According to r2SCAN, Ga₂TaHf₃ [Fmm2, No. 42] has a bare conduction-electron plasma energy Ep of 3.48 eV, a minimum unscreened plasma energy over polarizations of 3.08 eV, a lowest plasmon excitation energy of 17.40 eV, a solar absorptance at zero transmittance of 46 %, a light transmittance τv of a 10 nm layer of 29 % and a width of the hyperbolic region of 0.00 eV.
At the r2SCAN level, Sc2TiPd5 [Pbam] shows a bare conduction-electron plasma energy Ep of 3.07 eV, a minimum unscreened plasma energy over polarizations of 2.77 eV, a lowest plasmon excitation energy of 10.20 eV, a solar absorptance at zero transmittance of 45 %, a light transmittance τv of a 10 nm layer of 27 % and a width of the hyperbolic region of 0.00 eV.
At the r2SCAN level, Pd₄Y₃Ge₄ [Immm, No. 71] shows a bare conduction-electron plasma energy Ep of 4.04 eV, a minimum unscreened plasma energy over polarizations of 3.79 eV, a lowest plasmon excitation energy of 14.88 eV, a −Re(ε)/Im(ε) at a wavelength of 633 nm of 0.25, a solar absorptance at zero transmittance of 44 % and a light transmittance τv of a 10 nm layer of 46 %.
According to r2SCAN, Sn₃La₂ [P4/mbm, No. 127] has a bare conduction-electron plasma energy Ep of 2.91 eV, a minimum unscreened plasma energy over polarizations of 2.66 eV, a lowest plasmon excitation energy of 12.39 eV, a −Re(ε)/Im(ε) at a wavelength of 633 nm of 0.03, a solar absorptance at zero transmittance of 43 % and a light transmittance τv of a 10 nm layer of 24 %.
At the r2SCAN level, La2In3Ge2 [C2/m] shows a bare conduction-electron plasma energy Ep of 4.01 eV, a minimum unscreened plasma energy over polarizations of 3.55 eV, a lowest plasmon excitation energy of 12.66 eV, a −Re(ε)/Im(ε) at a wavelength of 633 nm of 0.22, a solar absorptance at zero transmittance of 38 % and a light transmittance τv of a 10 nm layer of 21 %.
According to r2SCAN, PtCo₅ [Cmmm, No. 65] has a bare conduction-electron plasma energy Ep of 6.52 eV, a minimum unscreened plasma energy over polarizations of 6.42 eV, a −Re(ε)/Im(ε) at a wavelength of 633 nm of 0.46, a solar absorptance at zero transmittance of 29 %, a light transmittance τv of a 10 nm layer of 19 % and a width of the hyperbolic region of 0.00 eV.
According to r2SCAN, ZnWNb₂ [P4/mmm, No. 123] has a bare conduction-electron plasma energy Ep of 3.73 eV, a minimum unscreened plasma energy over polarizations of 3.49 eV, a lowest plasmon excitation energy of 20.81 eV, a solar absorptance at zero transmittance of 39 %, a light transmittance τv of a 10 nm layer of 16 % and a width of the hyperbolic region of 0.00 eV.
At the r2SCAN level, Zn₁₂Pd₅Ca₂ [R-3m, No. 166] shows a bare conduction-electron plasma energy Ep of 4.57 eV, a minimum unscreened plasma energy over polarizations of 4.12 eV, a lowest plasmon excitation energy of 11.50 eV, a −Re(ε)/Im(ε) at a wavelength of 633 nm of 1.2, a solar absorptance at zero transmittance of 26 % and a light transmittance τv of a 10 nm layer of 32 %.
According to r2SCAN, RuMo₂V₃ [P4/mmm, No. 123] has a bare conduction-electron plasma energy Ep of 6.13 eV, a minimum unscreened plasma energy over polarizations of 5.59 eV, a lowest plasmon excitation energy of 11.09 eV, a solar absorptance at zero transmittance of 34 %, a light transmittance τv of a 10 nm layer of 13 % and a width of the hyperbolic region of 0.00 eV.
At the r2SCAN level, GaCu₄Ca [P-6m2, No. 187] shows a bare conduction-electron plasma energy Ep of 6.51 eV, a minimum unscreened plasma energy over polarizations of 5.57 eV, a lowest plasmon excitation energy of 12.65 eV, a −Re(ε)/Im(ε) at a wavelength of 633 nm of 1.5, a solar absorptance at zero transmittance of 27 % and a light transmittance τv of a 10 nm layer of 45 %.
According to r2SCAN, Ga₂Au₂HfLa [P-6m2, No. 187] has a bare conduction-electron plasma energy Ep of 3.36 eV, a minimum unscreened plasma energy over polarizations of 2.28 eV, a lowest plasmon excitation energy of 13.04 eV, a solar absorptance at zero transmittance of 48 %, a light transmittance τv of a 10 nm layer of 29 % and a width of the hyperbolic region of 0.00 eV.
At the r2SCAN level, PtGd [Pnma, No. 62] shows a bare conduction-electron plasma energy Ep of 3.72 eV, a minimum unscreened plasma energy over polarizations of 3.37 eV, a lowest plasmon excitation energy of 12.52 eV, a solar absorptance at zero transmittance of 47 %, a light transmittance τv of a 10 nm layer of 30 % and a width of the hyperbolic region of 0.00 eV.
At the r2SCAN level, Fe3Al [P2/m] shows a bare conduction-electron plasma energy Ep of 5.68 eV, a minimum unscreened plasma energy over polarizations of 5.41 eV, a lowest plasmon excitation energy of 16.88 eV, a −Re(ε)/Im(ε) at a wavelength of 633 nm of 0.20, a solar absorptance at zero transmittance of 38 % and a light transmittance τv of a 10 nm layer of 25 %.
According to r2SCAN, NbRh5Ge [P4/mmm] has a bare conduction-electron plasma energy Ep of 4.79 eV, a minimum unscreened plasma energy over polarizations of 4.63 eV, a lowest plasmon excitation energy of 22.08 eV, a solar absorptance at zero transmittance of 39 %, a light transmittance τv of a 10 nm layer of 13 % and a width of the hyperbolic region of 0.00 eV.
According to r2SCAN, Al₁₂Au₇Y₂ [P-3, No. 147] has a bare conduction-electron plasma energy Ep of 4.05 eV, a minimum unscreened plasma energy over polarizations of 3.45 eV, a lowest plasmon excitation energy of 14.86 eV, a −Re(ε)/Im(ε) at a wavelength of 633 nm of 0.17, a solar absorptance at zero transmittance of 37 % and a light transmittance τv of a 10 nm layer of 19 %.
At the r2SCAN level, Sn₂PtPdSr [P4/nmm, No. 129] shows a bare conduction-electron plasma energy Ep of 5.10 eV, a minimum unscreened plasma energy over polarizations of 3.09 eV, a lowest plasmon excitation energy of 11.97 eV, a −Re(ε)/Im(ε) at a wavelength of 633 nm of 0.83, a solar absorptance at zero transmittance of 33 % and a light transmittance τv of a 10 nm layer of 41 %.